Simulation summary

formula & space group & theory & remark & result & experiment \\
\hline
Ca₆K₂Si₄O₁₅ & P2/c, no. 13 & r²SCAN & - & V/N 13.0 A^3/atom & - \\
V2OF7 & Cm & r2SCAN+U+rVV10 & - & elastic stiffness constant C11 16.1 GPa; elastic stiffness constant C12 5.7 GPa; elastic stiffness constant C13 5.0 GPa; elastic stiffness constant C22 34.0 GPa; elastic stiffness constant C23 4.7 GPa; elastic stiffness constant C33 12.1 GPa & - \\
Pd₂BaGe₂ & P4/nmm, no. 129 & r²SCAN & - & V_zz at the Ba nucleus -0.12 ×10²¹ V/m²; barium electric field gradient (EFG) asymmetry parameter 0.00; magnitude of C_Q(Ba) 0.680 MHz; highest zero-field quadrupole resonance frequency of the Ba nuclei 0.340 MHz & - \\
MoO3 & P63/m & HSE06 & - & calculated band-gap energy 4.32 eV & MoO3 (Pnma): band gap = 2.9 eV (crystalline) \\
Sr₄SbAsI₂ & P2/m, no. 10 & r2SCAN+rVV10 shifted to the HSE06 gap & - & n_∞ 2.40; high-frequency relative permittivity 5.77; refractive index at 589 nm 2.85; static electronic birefringence 0.027; birefringence at 589 nm 0.220; optical absorption edge at 1 μm⁻¹ (direct transitions only) 2.04 eV & - \\
AlBe₂LiSe₄ & I4̄2m, no. 121 & r²SCAN & - & V/N 19.8 A^3/atom & - \\
Cu2AgAl & Pmmn & r²SCAN & - & density of states at the Fermi level 0.31 per eV per atom & - \\
InSiTe & R3̄m, no. 166 & r2SCAN+rVV10 & - & occupied Te 5s band centre relative to the VBM -11.13 eV; number of 5p electrons per tellurium atom in filled states 4.3; occupied Te 5p band centre relative to the VBM -2.74 eV & - \\
La₃SbSe₆ & Cmc2₁, no. 36 & r2SCAN+rVV10 shifted to the HSE06 gap & - & n_∞ 2.89; high-frequency relative permittivity 8.38; refractive index at 589 nm 3.48; static electronic birefringence 0.285; birefringence at 589 nm 0.901; optical absorption edge at 1 μm⁻¹ (direct transitions only) 1.75 eV & - \\
PbGeF₆ & R3̄, no. 148 & r2SCAN shifted to the HSE06 gap & - & n_∞ 1.57; high-frequency relative permittivity 2.46; refractive index at 589 nm 1.59; static electronic birefringence 0.000; birefringence at 589 nm 0.000; Abbe coefficient 52 & - \\
C₁₂H₈N₆O₂S₂ & P1̄, no. 2 & r2SCAN+rVV10 & - & V/N 10.3 A^3/atom & - \\
Sn₂ZnLa₆ & P6̄2m, no. 189 & r²SCAN & - & Bader volume averaged over La sites 29.1 Å³; Bader volume averaged over Zn sites 30.8 Å³; Bader volume averaged over Sn sites 43.1 Å³ & - \\
RuAs3 & P-1 & r²SCAN & - & energy spacing of the two uppermost valence bands 0.07 eV & - \\
Tl2In3GaI6 & C2/m & r2SCAN+rVV10 & - & energy above the hull (EAH) 71 meV per atom; cohesive energy 2.54 eV per atom; mass per unit volume 5.47 g/cm³; spin-orbit-corrected formation energy per atom -0.468 eV per atom & - \\
BaAg2SiSe2S2 & C2 & r2SCAN+rVV10 & - & heat of formation -0.99 eV per atom & - \\
InMnCl₆ & C2, no. 5 & r2SCAN+U+rVV10 & - & magnetisation μ_0M 0.24 T & - \\
Pt₆Ni₂Co & Fmmm, no. 69 & r²SCAN & - & density of states at the Fermi level 0.77 per eV per atom & - \\
KYSe₂O₈ & C2/m, no. 12 & r2SCAN + SOC & - & valence-band spin splitting 0.00 meV; VB spin-splitting coefficient α 0.00 eV Å; energy separation of the spin-split conduction bands 0.00 meV; conduction band spin splitting parameter α_c 0.00 eV Å & - \\
LiSb(BO3)2 & P21/c & r²SCAN & - & V/N 9.8 A^3/atom & - \\
Ga₄Ir₅Ru & P4/mmm, no. 123 & r²SCAN & - & imaginary dielectric function ε_2 (interband only) at 3 eV 16; imaginary dielectric function ε_2 (interband only) at 5 eV 7.0 & - \\
LaGa2Sn & P4/mmm & r²SCAN & - & average net Bader charge per La atom 1.27 e; average net Bader charge per Ga atom -0.40 e; average net Bader charge per Sn atom -0.48 e & - \\
NbCrRa₂O₆ & Fm3̄m, no. 225 & r2SCAN+U & - & energy above the hull (EAH) 26 meV per atom; mass per unit volume 8.44 g/cm³; spin-orbit-corrected formation energy per atom -2.983 eV per atom & - \\
PuNpK₂Se₄ & P2/m, no. 10 & r2SCAN+rVV10 shifted to the HSE06 gap & - & refractive index at 589 nm at 31° to the c axis 2.30; 589 nm refractive index along an indicatrix axis inclined at 12° to a 2.89; b-axis refractive index at 589 nm 2.82 & - \\
CaSO₄ (calcium sulfate) & Pmn2₁, no. 31 & r²SCAN & - & b-axis hole mass m_h,b 1.6 m₀; hole eff. mass (a direction) 6.9 m₀; c-axis hole mass m_h,c 12 m₀ & - \\
ZnRh₂Mg & P4/mmm, no. 123 & r²SCAN & - & ρ × λ (worst axis) 9.38 ×10⁻¹⁶ Ω m² & - \\
Pd₂Ni₂TiZr₂As₄ & Pm, no. 6 & r²SCAN & - & ρ × λ (worst axis) 252 ×10⁻¹⁶ Ω m² & - \\
Tb6Mn23 & Fm-3m & r²SCAN & metallic, and in good metals electrons carry most of the heat & B/G 1.16; longitudinal sound velocity 4.52 km/s; shear-wave speed c_s 2.86 km/s; average sound speed v_avg 3.15 km/s; T_D 359 K; minimum phonon thermal conductivity 0.83 W/(m K) & - \\
UNi₂Na₂Se₄ & P1̄, no. 2 & r²SCAN & - & magnetization M 0.00 μB/atom & - \\
In₄Pt₅Pd₄ & I4/m, no. 87 & r²SCAN & - & V/N 16.5 A^3/atom & - \\
ScNiIrZn & Pmmm & r²SCAN & - & D(E_F) with spin-orbit interaction 0.19 per eV per atom; E_coh with spin-orbit coupling 4.68 eV per atom & - \\
AlPd₂Y & R3̄m, no. 166 & r²SCAN & - & width of the energy range where the principal components of Re ε differ in sign 0.00 eV; ⟨ε_2^inter⟩ (800–2500 nm) 15 & - \\
Sn₄Cu₄La₇SrO₂₄ & Pm, no. 6 & r²SCAN & - & heat of formation -2.54 eV per atom & - \\